Simulation summary

Crystal, Symmetry, Functional, Result
W₂Ta₃, "R-3m, No. 166", PET-OMat-S (machine-learned potential), mean atomic volume 17.3 A^3/atom
CuMo₂Nb, "Ama2, No. 40", HSE, theoretical band gap 0.00 eV
GePbCSn, "P-4m2, No. 115", BEEF-vdW, mean atomic volume 24.8 A^3/atom
MgY2GeN4, I-42m, DFT-LDA, hole eff. mass (directional harmonic avg.) 1.573 m₀
ScSn3C3N, Pm, GGA-PBEsol, total (electronic + ionic) dielectric constant 14.2
AuSr₂, "Pnnm, No. 58", r²SCAN, unit cell dimension a 7.252 angstrom; lattice constant b 7.589 angstrom; lattice parameter c 4.530 angstrom; calculated density 4.958 g/cm³; mean nearest-neighbour distance 3.124 angstrom; shortest center-to-vertex distance in the Sr coordination polyhedron 3.124 angstrom
Zr₄CN₃, "Pmmm, No. 47", r2SCAN+SOC, mean density of states in a window of roughly ±0.2 eV centred on E_F 0.310 states/eV per atom
AlTlZnSeTe₃, "P1, No. 1", DD-RSH-CAM, theoretical band gap 1.15 eV